First-principles data

HgCuAgSiS4 (space group #82), (100) slab, 8.3 Å slab | r²SCAN | electron affinity 5.73 eV
Cu2CdSiS3Se (space group Cm), (010) surface, 11.6 Å film | r²SCAN | electron affinity 4.14 eV
wurtzite CdO (space group P63mc), (11-20) surface, 14.5 Å film | r²SCAN | electron affinity 5.31 eV
BaCaSn (space group Pnma), (010) surface, 10.5 Å film | MS1 | electron affinity 2.28 eV
Sr3AsBi (space group #59), (100) slab, 9.6 Å slab | GGA-PBEsol | electron affinity 3.51 eV
Sn3Se2S4 (space group #2), freestanding sheet, 1 layer thick | rev-vdW-DF2 | electron affinity 5.43 eV
Hg3Cd2S2Te3 (space group #160), (11-20) slab, 4.4 Å slab | r²SCAN | electron affinity 3.68 eV
Ge3N4, (0001) film, about 8 Å thick | DFT-LDA | electron affinity 5.55 eV
La4SSe5 (space group #71), (100) slab, 8.6 Å slab | HSE | electron affinity 3.21 eV
magnesium orthogermanate (space group #70), (001) slab, 8.1 Å slab | HISS | electron affinity 2.95 eV
U2N2Te (space group #139), (101) slab, 3.7 Å slab | HSE (remark: doubtful) | electron affinity 1.78 eV
Cs5H4Br (space group #12), (010) slab, 9.1 Å slab | GGA-PBEsol | electron affinity 0.84 eV
SrBiO2Cl (space group P21/m), (010) surface, 6.3 Å film | TM | electron affinity 1.85 eV
Sn2Pb2SSe3 (space group #99), (110) slab, 14.9 Å slab | GGA-PBEsol | electron affinity 3.83 eV
HgGeSe (space group #11), (100) slab, 7.9 Å slab | HISS+SOC | electron affinity 3.96 eV
SrCaZn2Sn2 (space group P3m1), (11-20) surface, 9.3 Å film | r²SCAN | electron affinity 3.31 eV
CoSeBr (space group #12), freestanding sheet, thickness of 3 layers | HISS | electron affinity 4.36 eV
Mn2GeSe4 (space group I-42m), (101) surface, 15.2 Å film | DFT-LDA (remark: not the ground state) | electron affinity 5.31 eV
AlBP2 (space group #31), (100) slab, 12.1 Å slab | r²SCAN | electron affinity 3.84 eV
In4Se3S (space group #10), freestanding sheet, 1 layer thick | r²SCAN+D3(BJ) (remark: doubtful) | electron affinity 4.27 eV
strontium calcium zinc silicide (SrCaZn2Si2) (space group #164), (11-20) slab, 4.2 Å slab | r²SCAN | electron affinity 2.77 eV
Ca2CdAs2 (space group Cmc21), (110) surface, 12.4 Å film | HSE | electron affinity 2.32 eV
actinium lanthanum sulfide (AcLaS4) (space group #8), (010) slab, 10.3 Å slab | SCAN | electron affinity 2.67 eV
magnesium mercury zinc sulfide (Mg2HgZnS4) (space group #156), (11-20) slab, 4.0 Å slab | PBEsol+D3(BJ) | electron affinity 3.44 eV